Simulation summary

DFT-HSE06 run on Ti2HfSr3O9 (P4/mmm, no. 123) finished: calculated band gap = 3.12 eV
PBEsol+D3(BJ) run on ZnCdS2O8 (Amm2) finished: calculated band gap = 3.23 eV
BLYP run on VNb2Ti2N5 (I4mm, no. 107) finished: calculated band gap = 0.00 eV
HSE06@PBE run on In4TeSeS2 (Pm), -2.25% biaxial strain in the (001) plane, other dimensions held finished: calculated band gap = 0.68 eV
DFT-HSE06 run on In4Te2SeS (P3m1, no. 156), +0.5% [11-20] uniaxial strain (remark: doubtful: the step to a band edge, which was taken from another method's bands, may not hold here) finished: calculated band gap = 0.49 eV
HSE06@PBE run on Ga2B3P5 (Imm2, no. 44) finished: calculated band gap = 1.12 eV
r²SCAN+D3(BJ) run on InB5N4P2 (Amm2, no. 38) finished: calculated band gap = 0.00 eV
HSE06@PBE run on MoTe2, 2D form, +1.6% in-plane uniaxial strain perpendicular to the shortest lattice vector, other dimensions fixed finished: calculated band gap = 1.67 eV
DFT-HSE06 run on Ge2CO6 (C222) finished: calculated band gap = 5.18 eV
DFT-HSE06 run on Cd2SSe (P-4m2) finished: calculated band gap = 1.81 eV
PBE0 run on GaAlN2 (P3m1), on the lattice of InAlN2 finished: calculated band gap = 3.52 eV
DFT-PBE run on Co2Ta (Fd-3m, no. 227), in the TaRu2 lattice finished: calculated band gap = 0.00 eV